hydroxylated monoclinic ZrO₂(-111) surface (4.5 bridging OH/nm²), O atom (bonded to Mo; accepting an H bond from O) of intact adsorbed MoOCl4, θ = 0.75 nm⁻² by r2SCAN+rVV10 (remark: a bond of the surface opens) → O–Mo bond length 1.68 Å, H···acceptor distance of the hydrogen bond accepted from O 1.86 Å, height h above the top non-H atom of the adsorbate-free slab 1.1 Å